Heusler InCu2Er by PBEsol (remark: 4f moments left out) → net magnetic moment 0.00 μB per atom
CdAs2O6 (P-31m) by r2SCAN → net magnetic moment 0.00 μB per atom
Lu2GeTe (R-3m) by r2SCAN → net magnetic moment 0.00 μB per atom
wurtsalt ZrZnN2 (P3m1) by r2SCANh → net magnetic moment 0.00 μB per atom
SmAlGe (I41md) by r2SCAN (remark: 4f moments left out) → net magnetic moment 0.00 μB per atom
BaSi2O5 (Cmce) by r2SCAN → net magnetic moment 0.00 μB per atom
NaSi2N3 (Cmc21) by r2SCAN+rVV10 → net magnetic moment 0.00 μB per atom
Co2P5O15 (P2/c) by r2SCAN+U (remark: the magnetic order is undecided) → net magnetic moment 0.00 μB per atom